Simulation summary

According to OFR2, Sn substituting for V in A15 V3Ir (space group Pm-3n) (1 in 24) has a density of states within about 0.4 eV of the Fermi level of 0.785 states/eV per atom.

According to optB88-vdW, a (10-11)-oriented Pd2AuSn4 surface (space group R-3m) (7.5 Å film) has a density of states within about 0.2 eV of the Fermi level of 0.379 states/eV per atom.